crystal  symmetry  method  resistivity times mean free path along worst axis [×10⁻¹⁶ Ω m²]
BaInAl  Pnma  r2SCAN  117